First-principles data

formula; system; functional; remark; result
α-quartz SiO₂; C-Li pair (C_Si–Liᵢ), most favourable atomic arrangement for each defect charge; DD-r2SCAN; "the supercell may bias an open shell's anisotropy; not checked against measurements"; "lowest principal value of the elastic dipole (positive if it expands the crystal) (charge 0) -6.1 eV; middle principal value of the elastic dipole (positive if it expands the crystal) (charge 0) -3.6 eV; highest principal value of the elastic dipole (positive if it expands the crystal) (charge 0) 9.6 eV"
amorphous In-Ga oxide (In:Ga = 2:1); "O atom (bonded to 1 In and 2 Ga; 2.86 Å from the defect) at an O vacancy (charge 0; the missing O was bonded to 2 In and 1 Ga; nearest metals In at 1.6 Å, Ga at 1.7 Å, In at 2.6 Å, In at 3.3 Å and In at 3.6 Å)"; DFT (r2SCAN); "such values missed their lab check; a learned potential made the glass"; "quadrupole coupling C_Q of ¹⁷O 5.21 MHz; field-gradient asymmetry η 0.52"